DFT results

the reaction MoCl5(g) + 11/2 SiHCl3(g) + H2(g) → MoSi2(s) + 7/2 SiCl4(g) + 15/2 HCl(g) | optB88-vdW//rev-vdW-DF2 (remark: this method missed its lab check, putting depositions too far uphill) | electronic reaction energy ΔEr: 1.98 eV | reaction Gibbs energy at 200 °C with all gaseous species at partial pressures of 1 bar: 0.13 eV | reaction Gibbs energy at 300 °C with all gaseous species at partial pressures of 1 bar: -0.23 eV | reaction Gibbs energy at 400 °C with all gaseous species at partial pressures of 1 bar: -0.60 eV
aqueous cleavage of the Ge-N bond of Ge(OH)3-NHGeH3 (a cluster model of germanium oxynitride) by H2O2 (keeping its O-O bond), 3 additional explicit H₂O, etchant at 1 mol L⁻¹, associative reaction path | LC-ωPBE-D3(BJ)/SMD//B3LYP-D4 (remark: this method missed its lab check) | ΔG(separated reactants → adduct IM3) at 25 °C: 1.4 kJ/mol | TS4 Gibbs energy ΔG referenced to the separate reactants at 25 °C (Ge–N bond rupture): 40.4 kJ/mol | ΔGPC relative to isolated reactants (T = 25 °C): 3.5 kJ/mol
HfZrO4 in Pc, La on Zr's site next to a vacancy of O, on the O site with 1 Hf + 2 Zr neighbours at a mean 2.11 Å, net spin 1 μB at charge 0 and 0 μB at charge -1 | HISS (remark: the host also self-traps holes; such values missed their lab check) | classical (Franck-Condon) emission energy for radiative hole capture at charge -1: 4.31 eV | E_abs for hole photoemission to the valence band from q = 0 (vertical): 6.10 eV
dimerized Ge(100) (2×1) fully covered by OH/H pairs, one per dimer, with the OH groups in line along one side of the row, Hf atom (in C8H25HfN4; bonded to 4 N, and to 2 O of the surface) of reacted Hf(NMe2)4 (turned into C8H26HfN4O (with H2O from the slab, on Ge and O)), adsorbed at an areal density of 0.78/nm² | HSE06 ΔSCF on r²SCAN+rVV10 geometries (remark: not checked against measurements; other products may be lower; less sure for a transition metal in a compound) | Hf 4f7/2 core-level binding energy shift relative to hafnium bonded to 4 nitrogen atoms in gas-phase tetrakis(dimethylamido)hafnium: -0.23 eV
gallium interstitial close to the amorphous HfO2/amorphous In3GaZn2O8 interface, 2.6 Å into the amorphous In3GaZn2O8 from interface 2, bonded to 4 O at charge +3 | HISS (remark: one site in one model; shallow levels aren't counted; includes a wider rearrangement of the stack) | equilibrium charge state over the entire bandgap of amorphous In3GaZn2O8: 3 e
reaction Ni(EtCp)2* → Ni(EtCp)* + (EtCp)* on Al/Ni-terminated NiAl(110) precovered with 11.0 H per nm², in-plane cell area 1.64 nm² | rev-vdW-DF2 | transition-state Ni–C bond length for the bond being broken: 2.01 Å | magnitude of the imaginary frequency at the transition state in the rigid-slab approximation: 12 cm-1 | net QTAIM charge on the adsorbate in the transition state: -0.59 e | E_ZPE(TS) − E_ZPE(IS): -0.09 eV
In-Ga-Zn oxide (amorphous, 1:3:6 metal atomic ratio), O atom (bonded to 1 Ga and 2 Zn; to 1 Ga and 3 Zn without the defect; 2.86 Å from the defect) at an O vacancy with one H 4.0 Å away (charge -1; as H on metal; the missing O was bonded to 2 Ga and 2 Zn; the metals nearest to the vacant site are Ga at 1.3 Å, Zn at 1.8 Å, Zn at 2.0 Å, Zn at 3.1 Å and Ga at 3.6 Å) | r²SCAN (remark: such values missed their lab check; a learned potential made the glass; metals trap two of the electrons, and in HSE06 such forms are almost never as stable as charge +1; includes a lasting rearrangement of the glass) | ¹⁷O quadrupolar coupling constant C_Q: 4.39 MHz | asymmetry parameter η of the electric field gradient tensor: 0.56
diamond (carbon), Mg_{C}-N_{C} associate, charge -1, atom: C with 3 C at 1.48 Å and 1 Mg at 1.83 Å, 1.8 Å from the defect | HSE06 ΔSCF on r²SCAN geometries (remark: such values missed their lab check; one k-point can split like atoms by about 0.3 eV) | C 1s XPS chemical shift relative to the defect-free host: -4.06 eV
amorphous SiO2 with a free OH density of 1.4 nm⁻², etch step (*O)SiF3 + HCl(g) → *OH + SiClF3(g) (HCl breaking the last Si-O back bond; once the site has reacted with 2 HF), Si site, reactant r(Si-F) = 1.56, 1.57, 1.58 Å and r(Si-O) = 1.59 Å, rupture of the 1.59 Å bond, A_cell = 1.45 nm² | r²SCAN+rVV10 (remark: not checked against measurements; one patch of a glass that a learned potential made; one site of one small amorphous model; the surface is metastable, as it has a lower form) | adsorption energy ΔE_ads of the unreacted species (more negative = more strongly bound): -0.41 eV | ΣE(isolated products) − ΣE(isolated reactants): 0.59 eV | energy change on forming the adsorbed products from the separated reactants: 0.04 eV | desorption energy of the gas-phase product: 0.55 eV
shorted capacitor of wurtzite Al0.67Sc0.33N (0001) on Pt(111) and under W-ended WN(0001), 8 cation planes thick, ordered alloy with zigzag chains of the rarer cation, fcc Pt and NiAs-type WN strained to fit the film, abrupt single-domain model, polarized away from the top interface | PBEsol on r²SCAN+rVV10 geometries (remark: not checked against measurements) | normal component of the electric field within the film (negative if directed against the polarisation): 7.8 MV/cm
zinc-blende SiGe in F-43m, P on Si's site next to a vacancy of Si, an ordered alloy, net spin 2 μB at charge -1 and 1 μB at charge -2 | r²SCAN (remark: the same atoms are lower as another defect; the spin is unsure; this method missed its lab check) | E(-/2-) - E_VBM: 0.63 eV | E_CBM - E(-/2-): 0.15 eV
the gas-phase ligand exchange RuOF4 + SiCl4 → RuOClF3 + SiCl3F | transition-state theory with Eckart tunneling on ωB97M-V//ωB97X-D3(BJ) (remark: not checked against measurements) | log₁₀ of the rate coefficient in cm³ molecule⁻¹ s⁻¹ at 100 °C in the high-pressure limit: -23.2 | log₁₀ of the rate coefficient in cm³ molecule⁻¹ s⁻¹ at 200 °C in the high-pressure limit: -21.4 | log₁₀ of the rate coefficient in cm³ molecule⁻¹ s⁻¹ at 300 °C in the high-pressure limit: -20.2 | log₁₀ of the rate coefficient in cm³ molecule⁻¹ s⁻¹ at 400 °C in the high-pressure limit: -19.3